First-principles data

Crystal & Theory & Remark & ΔrG (700 K, 1 bar) [kJ/mol] \\
\hline
gas-phase reaction Cr(CO)5(PH3) → Cr(CO)4(PH3) + CO & ωB97M-V//PBE0-D3(BJ) & this method missed its lab check & 47 \\